First-principles data

With r2SCAN+rVV10, we obtain for a free-standing (101) film of 8 cation layers cut from polar orthorhombic (Pca21) ZrO2 (polar axis c, with 1 HF taken up on each face per 37 Å² cell) (remark: not checked against measurements; it may have no barrier to the lower form; sensitive to the arrangement of H; only metastable) a vacuum level at the polarization's positive face minus that at its negative face of -1.95 eV.

With PBEsol on r2SCAN+rVV10 geometries, we obtain for a freestanding (101)-oriented Hf0.5Zr0.5O2 thin film 8 cation layers thick, cut from the ferroelectric orthorhombic Pca2_1 phase (polarization along c, alternating Hf and Zr planes, 2 O per 37 Å² cell on each surface replaced by 2 F each) (remark: not checked against measurements; it may have no barrier to the lower form; only metastable) a vacuum level at the polarization's positive face minus that at its negative face of -0.93 eV.